Computed values

At the r²SCAN+D3(BJ) level, a sheet of In2SSe2 (C2/m) (1 layer) shows a hole mass (harmonic mean over directions) of 0.368 m_e. At the SevenNet-l3i5 (machine-learned potential) level, a F dopant on an O site (F_O) (site 2 of 3) in EuAl3B4O12 (R32, No. 155) (site fraction 1/24) shows a substitution energy of -0.81 eV. According to DFT (r2SCAN), the (0 0 1) surface of Au-Ag compound Au5Ag2 (C2/c, No. 15) (7.5 Å thick layer) has a mean distance to the nearest neighbour of 2.786 Å, a distance between the film's outermost nuclei of 6.489 Å and a shortest distance between two atoms of 2.756 Å. At the DFT (PBEsol) level, the (11-20) surface of rubidium chromium selenide RbCrSe2 (R3m, No. 160) (7.6 Å thick layer) shows an ionization potential of 3.08 eV.